First-principles data

[HSE06@PBE] BPC2, (110) film, thickness ≈ 11 Å, indexed as {112} in the underlying tetragonal cell: calculated band gap = 0.81 eV
[PBE] (110)-oriented rock-salt lead selenide surface [#225], 11.0 Å thick: calculated band gap = 0.15 eV [lab value: bulk PbSe (Fm-3m): band gap = 0.27 eV (approximate)]